| Formula | Space group | Case | Theory | Result |
|---|---|---|---|---|
| Fe2Co3Ni3 | Pmmm | +2.4% uniaxial strain along [100] | PET-OMat-S (machine-learned potential) | E(ε) − E(0) 2.367 meV/atom; stress along the uniaxial loading direction (positive for tension) 2.964 GPa |
| InGaAlP3 | Imm2 | +3% biaxial strain in the (001) plane, other dimensions held | GFN1-xTB (tight binding) | E(ε) − E(0) 19.17 meV/atom; ⟨σ_∥⟩ (tension positive) 4.124 GPa |
| α-gallium(III) nitride | - | ε_biax = +1.5% in the (0001) plane | GFN1-xTB (tight binding) | E(ε) − E(0) 3.844 meV/atom; ⟨σ_∥⟩ (tension positive) 3.071 GPa |
| tetragonal TlScF4 | P4/mmm | +3% strain applied along the [001] axis | PBEsol | E(ε) − E(0) 2.914 meV/atom; stress along the uniaxial loading direction (positive for tension) 1.840 GPa |